Computed values

Formula & Symmetry & Functional & Remark & Energy of mixing from Y3Sc3In2N8 and Y3Al3In2N8 in the P2/m structure [meV/atom] \\
\hline
Y$_{3}$Sc$_{2}$AlIn$_{2}$N$_{8}$ & P2/m & PBEsol & doubtful: the cell and its end members may not have kept one structure & 10.10 \\